Simulation summary

PBE predicts that In3Ga3P2As4 (Cm) (remark: doubtful: it includes the strain energy of another functional's geometry) has an E_form of -0.27 eV/atom.
MACE-MPA-0 (machine-learned potential) predicts that La2TiMnS6 (Fm-3m) has an E_form of -1.38 eV/atom.
PBE+D3(BJ) predicts that ordered Zr0.5Ti0.5I4 (C2) has an E_form of -1.15 eV/atom.
LDA gives VTaN2 (P-3m1) (remark: doubtful: it includes the strain energy of another functional's geometry) an E_form of -1.42 eV/atom.
SevenNet-l3i5 (machine-learned potential) predicts that Ga2BC2 (I4/mmm) has an E_form of 0.56 eV/atom.
PBE+U predicts that Eu2Ge5N8 (Pmn21) has an E_form of -0.53 eV/atom.
PBE predicts that Sn3P2S3 (P-62m) (remark: doubtful: it includes the strain energy of another functional's geometry) has an E_form of 0.24 eV/atom.
PBEsol gives ordered Hf0.75Zr0.25 (Pmm2) an E_form of 0.00 eV/atom.
r2SCAN gives CuSn3O4 (Pmm2) (remark: doubtful: it includes the strain energy of another functional's geometry) an E_form of -1.14 eV/atom.
PBE predicts that RuRhNiAl3 (P4mm) has an E_form of -0.82 eV/atom.
PBE+D3(BJ) predicts that Al2NP (P3m1) has an E_form of -0.68 eV/atom.
PBEsol gives Mg2ScPO2 (I4/mmm) an E_form of -2.22 eV/atom.
PBE predicts that TaSbS5 (I4mm) has an E_form of -0.04 eV/atom.
PBE+D3(BJ) gives Cd2Zn2Se2TeS (P31m) (remark: doubtful: it includes the strain energy of another functional's geometry) an E_form of -0.60 eV/atom.
PBE gives AgSn2 (Fm-3m) an E_form of 0.06 eV/atom.
PBE gives CeIrAs (P63/mmc) (remark: doubtful: it includes the strain energy of another functional's geometry) an E_form of -0.98 eV/atom.
vdW-DF-cx gives WCo3PtNi3 (P-4m2) an E_form of -0.05 eV/atom.
MACE-MPA-0 (machine-learned potential) gives CuAl3 (Pm-3m) an E_form of -0.03 eV/atom.
TPSS gives Mn2SbCl (P4mm) (remark: doubtful: it includes the strain energy of another functional's geometry) an E_form of -0.05 eV/atom.
PET-OMat-S (machine-learned potential) gives K6ZnS4 (P63mc) an E_form of -1.08 eV/atom.
PW91 gives InAgO (Cmme) an E_form of -0.37 eV/atom.
MS2 gives CaFCl (P4/nmm) (remark: doubtful: it includes the strain energy of another functional's geometry) an E_form of -3.23 eV/atom.
LDA predicts that Au2NiSn3 (R-3c) (remark: doubtful: it includes the strain energy of another functional's geometry) has an E_form of -0.22 eV/atom.
SevenNet-0 (machine-learned potential) gives LiSnO3 (P4mm) an E_form of -1.32 eV/atom.
PBE+D3(BJ) gives CdPb4Se5 (I-4m2) (remark: doubtful: it includes the strain energy of another functional's geometry) an E_form of -0.32 eV/atom.
PBE gives ordered PtGe0.5Si0.5 (Pmc21) an E_form of -0.55 eV/atom.
AM05 predicts that Y2InGaO6 (R3) (remark: doubtful: it includes the strain energy of another functional's geometry) has an E_form of -2.53 eV/atom.
PBE predicts that Hf2Rh3Zn3 (P4mm) has an E_form of -0.54 eV/atom.
LDA predicts that RuCoNiSi6 (Imm2) (remark: doubtful: it includes the strain energy of another functional's geometry) has an E_form of -0.47 eV/atom.
MS2 gives Sn2NbTiO6 (I4mm) (remark: doubtful: it includes the strain energy of another functional's geometry) an E_form of -2.17 eV/atom.
PBEsol predicts that Pb3ZrTi2O9 (Cm) has an E_form of -2.46 eV/atom.
WC gives Ti3Nb3Al2C4 (P3m1) (remark: doubtful: it includes the strain energy of another functional's geometry) an E_form of -0.77 eV/atom.